When cleavage through a sheet of Pb on Al sites in the (111) plane of Al in Fm-3m (Pb areal density 3.63 nm⁻², i.e. 1 per 4 in-plane primitive cells, uncharged cell, interlayer spacing 2.30 Å at the cut) is calculated with RPBE on rescaled r²SCAN geometries (remark: the same calculation in r2SCAN missed its lab check), the change in relaxed work of separation per Pb atom (bulk-to-surface segregation energy, negative if embrittling) is -1.93 eV and the relaxed (W_sep − W_sep,pure)/W_sep,pure is -71.3 %.
We ran PBEsol on rescaled r²SCAN geometries on cleavage through a sheet of Pb on Cu sites in the (111) plane of Cu in Fm-3m (Pb areal density 4.52 nm⁻², i.e. 1 per 4 in-plane primitive cells, uncharged cell, interlayer spacing 2.06 Å at the cut) (remark: the same calculation in r2SCAN missed its lab check) and found that its change in relaxed work of separation per Pb atom (bulk-to-surface segregation energy, negative if embrittling) is -2.46 eV and its relaxed (W_sep − W_sep,pure)/W_sep,pure is -54.6 %.